Computed values

slab model of the orthorhombic Pca21 HfO2 (001) surface (free-standing, 6 cation layers), polar axis: c, cell: 1x2 (52 Å²), adsorbates per cell: 2 each of OH⁻ (positive face) and H⁺ (negative face), dopants per cell: 2 Lu on Hf sites (middle layers), O vacancies per cell: 1 | r²SCAN+rVV10 (remark: not checked against measurements) | average bond-vector change from doping in cation layer 1, counting from the positively polarized face 0.02 Å | average bond-vector change from doping in cation layer 2, counting from the positively polarized face 0.05 Å | average bond-vector change from doping in cation layer 3, counting from the positively polarized face 0.17 Å | average bond-vector change from doping in cation layer 4, counting from the positively polarized face 0.31 Å | average bond-vector change from doping in cation layer 5, counting from the positively polarized face 0.51 Å | average bond-vector change from doping in cation layer 6, counting from the positively polarized face 0.49 Å
free-standing (111) slab of monoclinic (P21/c) Hf0.5Zr0.5O2 with 6 cation layers, Hf and Zr alternating plane by plane, bare surfaces, 2 Gd on Hf sites and 1 O vacancy per 49 Å² lateral cell, dopants in the middle layers | r²SCAN+rVV10 (remark: not checked against measurements) | mean change on doping in the bond vectors of cation layer 1, counted from the surface, mean of both faces 0.06 Å | mean change on doping in the bond vectors of cation layer 2, counted from the surface, mean of both faces 0.11 Å | mean change on doping in the bond vectors of cation layer 3, counted from the surface, mean of both faces 0.31 Å
free-standing (-111) slab of monoclinic (P21/c) HfO2 with 6 cation layers, Sm-doped in the first subsurface cation layer, 2 Sm on Hf sites and 1 oxygen vacancy per 44 Å², unpassivated | r²SCAN+rVV10 (remark: not checked against measurements; includes a move of the O vacancy to the surface) | average change in bond vectors upon doping, cation layer 1 counted from the surface near the dopants 0.80 Å | average change in bond vectors upon doping, cation layer 2 counted from the surface near the dopants 0.55 Å | average change in bond vectors upon doping, cation layer 3 counted from the surface near the dopants 0.22 Å | average change in bond vectors upon doping, cation layer 4 counted from the surface near the dopants 0.11 Å | average change in bond vectors upon doping, cation layer 5 counted from the surface near the dopants 0.06 Å | average change in bond vectors upon doping, cation layer 6 counted from the surface near the dopants 0.04 Å
a free-standing (0001) film of 6 cation layers cut from hexagonal (P-3m1) La2O3, indexed on a 3.9 × 3.9 × 6.1 Å cell, 2×2 cell, bare, doped with 1 Sc for La per 53 Å² cell, dopants in the second cation layer | r²SCAN+rVV10 (remark: not checked against measurements) | average change in bond vectors upon doping, cation layer 1 counted from the surface near the dopants 0.40 Å | average change in bond vectors upon doping, cation layer 2 counted from the surface near the dopants 0.37 Å | average change in bond vectors upon doping, cation layer 3 counted from the surface near the dopants 0.12 Å | average change in bond vectors upon doping, cation layer 4 counted from the surface near the dopants 0.06 Å | average change in bond vectors upon doping, cation layer 5 counted from the surface near the dopants 0.04 Å | average change in bond vectors upon doping, cation layer 6 counted from the surface near the dopants 0.04 Å
slab model of the orthorhombic Pca21 Hf0.5Zr0.5O2 (111) surface (free-standing, 6 cation layers), polar axis c, Hf and Zr in alternate planes, with 1 × (OH⁻ added on the positive face and H⁺ added on the negative face), doped with 1 La for Hf and 1 interstitial H per 45 Å² cell, dopants in the outermost cation layer at the polarization's positive face | r²SCAN+rVV10 (remark: not checked against measurements) | average bond-vector change from doping in cation layer 1, counting from the positively polarized face 0.36 Å | average bond-vector change from doping in cation layer 2, counting from the positively polarized face 0.08 Å | average bond-vector change from doping in cation layer 3, counting from the positively polarized face 0.02 Å | average bond-vector change from doping in cation layer 4, counting from the positively polarized face 0.01 Å | average bond-vector change from doping in cation layer 5, counting from the positively polarized face 0.00 Å | average bond-vector change from doping in cation layer 6, counting from the positively polarized face 0.00 Å
a free-standing (-111) film of 6 cation layers cut from monoclinic (P21/c) Hf0.5Zr0.5O2, Hf and Zr in alternate planes, bare, doped with 2 Ga for Hf and 1 O vacancy per 44 Å² cell, dopants in the outermost cation layer | r²SCAN+rVV10 (remark: not checked against measurements) | average change in bond vectors upon doping, cation layer 1 counted from the surface near the dopants 0.75 Å | average change in bond vectors upon doping, cation layer 2 counted from the surface near the dopants 0.09 Å | average change in bond vectors upon doping, cation layer 3 counted from the surface near the dopants 0.02 Å | average change in bond vectors upon doping, cation layer 4 counted from the surface near the dopants 0.01 Å | average change in bond vectors upon doping, cation layer 5 counted from the surface near the dopants 0.00 Å | average change in bond vectors upon doping, cation layer 6 counted from the surface near the dopants 0.00 Å
freestanding (101)-oriented tetragonal Hf0.5Zr0.5O2 (P42/nmc) thin film with a thickness of 6 cation layers, indices on a 3.6×3.6×5.2 Å cell, alternating Hf and Zr planes, no adsorbates, 1 Be substituting Hf plus 1 O vacancy per 45 Å² supercell, dopants in the mid-film layers | r²SCAN+rVV10 (remark: not checked against measurements; the doped film is only metastable) | mean change on doping in the bond vectors of cation layer 1, counted from the surface, mean of both faces 0.21 Å | mean change on doping in the bond vectors of cation layer 2, counted from the surface, mean of both faces 0.21 Å | mean change on doping in the bond vectors of cation layer 3, counted from the surface, mean of both faces 0.36 Å
a free-standing (101) film of 6 cation layers cut from tetragonal (P42/nmc) Hf0.5Zr0.5O2, indexed on a 3.6 × 3.6 × 5.2 Å cell, Hf and Zr in alternate planes, bare, doped with 1 Si for Hf per 45 Å² cell, dopants in the second cation layer | r²SCAN+rVV10 (remark: not checked against measurements) | average change in bond vectors upon doping, cation layer 1 counted from the surface near the dopants 0.46 Å | average change in bond vectors upon doping, cation layer 2 counted from the surface near the dopants 0.34 Å | average change in bond vectors upon doping, cation layer 3 counted from the surface near the dopants 0.18 Å | average change in bond vectors upon doping, cation layer 4 counted from the surface near the dopants 0.06 Å | average change in bond vectors upon doping, cation layer 5 counted from the surface near the dopants 0.02 Å | average change in bond vectors upon doping, cation layer 6 counted from the surface near the dopants 0.03 Å
freestanding (101)-oriented tetragonal ZrO2 (P42/nmc) thin film with a thickness of 6 cation layers, (hkl) on the 3.6 × 3.6 × 5.2 Å cell, no adsorbates, 1 Ge replacing Zr per 45 Å² in-plane cell, dopants in the mid-film layers | r²SCAN+rVV10 (remark: not checked against measurements) | mean change on doping in the bond vectors of cation layer 1, counted from the surface, mean of both faces 0.11 Å | mean change on doping in the bond vectors of cation layer 2, counted from the surface, mean of both faces 0.14 Å | mean change on doping in the bond vectors of cation layer 3, counted from the surface, mean of both faces 0.21 Å
slab model of the orthorhombic Pca21 Hf0.5Zr0.5O2 (100) surface (free-standing, 6 cation layers), polar axis c, Hf and Zr in alternating planes, 1×2 cell, bare, doped with 1 Ca for Hf and 1 O vacancy per 51 Å² cell, dopants in the second cation layer at the face with the lower vacuum level before doping | r²SCAN+rVV10 (remark: not checked against measurements; includes a move of the O vacancy to the surface) | mean bond-vector displacement upon doping in cation plane 1, counted from the undoped film's higher-vacuum-level face 0.01 Å | mean bond-vector displacement upon doping in cation plane 2, counted from the undoped film's higher-vacuum-level face 0.02 Å | mean bond-vector displacement upon doping in cation plane 3, counted from the undoped film's higher-vacuum-level face 0.03 Å | mean bond-vector displacement upon doping in cation plane 4, counted from the undoped film's higher-vacuum-level face 0.18 Å | mean bond-vector displacement upon doping in cation plane 5, counted from the undoped film's higher-vacuum-level face 0.42 Å | mean bond-vector displacement upon doping in cation plane 6, counted from the undoped film's higher-vacuum-level face 0.58 Å
free-standing (-111) slab of monoclinic (P21/c) HfO2 with 6 cation layers, with 2 H2O taken up on each face, doped with 1 La for Hf and 1 interstitial H per 44 Å² cell, dopants in the second cation layer | r²SCAN+rVV10 (remark: not checked against measurements) | average change in bond vectors upon doping, cation layer 1 counted from the surface near the dopants 0.13 Å | average change in bond vectors upon doping, cation layer 2 counted from the surface near the dopants 0.20 Å | average change in bond vectors upon doping, cation layer 3 counted from the surface near the dopants 0.05 Å | average change in bond vectors upon doping, cation layer 4 counted from the surface near the dopants 0.02 Å | average change in bond vectors upon doping, cation layer 5 counted from the surface near the dopants 0.01 Å | average change in bond vectors upon doping, cation layer 6 counted from the surface near the dopants 0.01 Å
a free-standing (100) film of 6 cation layers cut from polar orthorhombic (Pca21) ZrO2, polar axis c, 1×2 cell, bare, doped with 1 N for O and 1 F for O per 51 Å² cell, dopants in the outermost cation layer | r²SCAN+rVV10 (remark: not checked against measurements) | average change in bond vectors upon doping, cation layer 1 counted from the surface near the dopants 0.14 Å | average change in bond vectors upon doping, cation layer 2 counted from the surface near the dopants 0.08 Å | average change in bond vectors upon doping, cation layer 3 counted from the surface near the dopants 0.04 Å | average change in bond vectors upon doping, cation layer 4 counted from the surface near the dopants 0.02 Å | average change in bond vectors upon doping, cation layer 5 counted from the surface near the dopants 0.01 Å | average change in bond vectors upon doping, cation layer 6 counted from the surface near the dopants 0.01 Å
slab model of the orthorhombic Pca21 ZrO2 (100) surface (free-standing, 6 cation layers), c is the polar axis, 1×2 cell, bare, 1 Al substituting Zr plus 1 F substituting O per 51 Å² cell, in the second cation layer | r²SCAN+rVV10 (remark: not checked against measurements) | average change in bond vectors upon doping, cation layer 1 counted from the surface near the dopants 0.53 Å | average change in bond vectors upon doping, cation layer 2 counted from the surface near the dopants 0.38 Å | average change in bond vectors upon doping, cation layer 3 counted from the surface near the dopants 0.07 Å | average change in bond vectors upon doping, cation layer 4 counted from the surface near the dopants 0.02 Å | average change in bond vectors upon doping, cation layer 5 counted from the surface near the dopants 0.01 Å | average change in bond vectors upon doping, cation layer 6 counted from the surface near the dopants 0.01 Å
freestanding corundum-type Al2O3 (α phase, R-3c) nanosheet with (0001) faces and a thickness of 7 cation layers, p(2×2), bare surfaces, 1 Sc_Al per 78 Å² cell in the first subsurface cation layer, hkl on a = 4.8, b = 4.8, c = 13.0 Å | r²SCAN+rVV10 (remark: not checked against measurements) | average change in bond vectors upon doping, cation layer 1 counted from the surface near the dopants 0.06 Å | average change in bond vectors upon doping, cation layer 2 counted from the surface near the dopants 0.04 Å | average change in bond vectors upon doping, cation layer 3 counted from the surface near the dopants 0.02 Å | average change in bond vectors upon doping, cation layer 4 counted from the surface near the dopants 0.01 Å | average change in bond vectors upon doping, cation layer 5 counted from the surface near the dopants 0.00 Å | average change in bond vectors upon doping, cation layer 6 counted from the surface near the dopants 0.00 Å
free-standing wz-ZnO(10-10) (bulk space group P6_3mc, thickness of 6 cation layers), 2×1 lateral cell (34 Å²), no adsorbates, 1 substitutional Ca at Zn sites, dopants in the film centre | r²SCAN+rVV10 (remark: not checked against measurements) | mean change on doping in the bond vectors of cation layer 1, counted from the surface, mean of both faces 0.03 Å | mean change on doping in the bond vectors of cation layer 2, counted from the surface, mean of both faces 0.04 Å | mean change on doping in the bond vectors of cation layer 3, counted from the surface, mean of both faces 0.12 Å